DFT results

crystal	symmetry	method	formation energy [eV per atom]
Hf2ReAl	Fm-3m	r2SCAN+rVV10	-0.40
InTe3	P-3m1, trigonal	rev-vdW-DF2	-0.07
Pd7Sb	Fm-3m, cubic	r²SCAN	-0.23
CeRhGe	Pnma, orthorhombic	r²SCAN	-0.95
La2Rh2Pb	Cmmm, orthorhombic	r²SCAN	-0.79
BaLaY2In4	P4/mmm, tetragonal	PBE	-0.49
CdGa2Se2S2	C2, monoclinic	HSE06+D3	-0.78
CsCl-type YCd	-	PBE	-0.36